AgCu2MnSe4 [Ama2] was studied in r²SCAN, where its total magnetic moment per atom equals 0.3 μB per atom.

Co3Sn2Sb [P4/mmm] was studied in LDA, where its total magnetic moment per atom equals 0.2 μB per atom.